Computed values

## ordered In0.5Ga0.5N (P3m1)
PET-OMAD-S (machine-learned potential) results
remark: without LO-TO splitting
highest zone-center phonon frequency: 640 cm⁻¹

## zinc-blende BP (F-43m), +0.8% [001] uniaxial strain
PBEsol on HSE06 bands + spin-orbit coupling results
electron mobility at 300 K (mean over directions): 1635 cm²/(V s)
electron mobility at 300 K (along the stress): 2300 cm²/(V s)
electron mobility at 300 K (across the stress, on average): 1303 cm²/(V s)
hole mobility at 300 K (mean over directions): 1460 cm²/(V s)
hole mobility at 300 K (along the stress): 1771 cm²/(V s)
hole mobility at 300 K (across the stress, on average): 1305 cm²/(V s)
experiment: unstrained BP (F-43m): hole mobility 70 cm²/(V s) (300 K); unstrained BP (zincblende, F-43m): electron mobility 40 cm²/(V s) (300 K, approximate)

## cubic perovskite CaCsBr3 (Pm-3m)
GGA-PBEsol results
volume: 35.8 Å³ per atom

## A15 V3Si (Pm-3n)
GGA-PBEsol results
density: 5.977 g/cm³
mean distance to the nearest neighbour: 2.393 Å
lattice constant a: 4.650 Å
mean distance from the Si site to its 12 nearest neighbours: 2.599 Å
experiment: density 5.67 g/cm³ (A15, fast-neutron irradiated, hydrostatic weighing), a = 4.712 Å

## B2NAs (P-4m2), -3% [110] uniaxial strain
GGA-PBE results
theoretical band gap: 0.00 eV

## Rh2CuAl (P4/mmm)
PET-OMAD-S (machine-learned potential) results
shear modulus (Hill average): 81.89 GPa
Young's modulus (Hill average): 216.1 GPa
elastic constant C11: 338.9 GPa
elastic constant C12: 89.52 GPa
elastic constant C13: 169.8 GPa
elastic constant C33: 259.1 GPa

## AlSb
GGA-PBEsol results
lattice constant a: 6.169 Å
density: 4.209 g/cm³
mean distance to the nearest neighbour: 2.671 Å
mean distance from Al to its 4 nearest neighbours: 2.671 Å
experiment: a = 6.135 Å (zinc blende), density 4.26 g/cm³ (cubic, 298 K)

## rock-salt BaS (Fm-3m)
GGA-PBE results
bulk modulus: 42 GPa
experiment: bulk modulus 55.6 GPa

## zinc-blende GaSb (F-43m), +2% biaxial strain in the (001) plane
GGA-PBE results
volume: 31.0 Å³ per atom

## CSi3 (R3m)
GFN1-xTB (tight binding) results
remark: doubtful: it relaxed to a cell whose proportions differ from the given one's by over 8%
volume: 16.3 Å³ per atom

## WSi2Ru (Fm-3m)
PET-OMAD-S (machine-learned potential) results
shear modulus (Hill average): 67.52 GPa
Young's modulus (Hill average): 185.3 GPa
elastic constant C11: 342.8 GPa
elastic constant C12: 190.8 GPa
elastic constant C44: 62.40 GPa
Poisson's ratio (Hill average): 0.372

## hcp Hf (P63/mmc), at p = 4 GPa
r²SCAN results
density of states within about 0.2 eV of the Fermi level: 0.656 states/eV per atom
mean Fermi velocity: 4.264 10⁵ m/s
Drude plasma energy (mean over directions): 4.374 eV
Drude plasma energy (in the basal plane): 4.279 eV
Drude plasma energy (along c): 4.556 eV
resistivity times mean free path, ρλ (mean over directions): 13.82 10⁻¹⁶ Ω m²